crystal; system; method; remark; surface reaction energy ΔE, each adsorbate in its own cell [eV]
reaction Ru(chd)(CO)3* → Ru(cyclo[CH2CHCHCHCHCH])(CO)3* + H* on Ru(0001) precovered with 10.1 O per nm²; 1.59 nm² cell, chd: 1,3-cyclohexadiene; r2SCAN+rVV10//rev-vdW-DF2; this method puts whole depositions too far uphill; 0.58